When a vacancy on the H sublattice in MgNH (magnesium imide) (P6/m, no. 175) (Wyckoff position 6j (0.24, 0.66, 0)) is calculated with HSE06 hybrid DFT, the transition level above valence band (0/-1) is 1.72 eV and the transition level below conduction band (0/-1) is 1.79 eV.